| formula | space group | functional | volume [Å³ per atom] |
|---|---|---|---|
| Ta3VW4 | P4/mmm | DFT-LDA | 16 |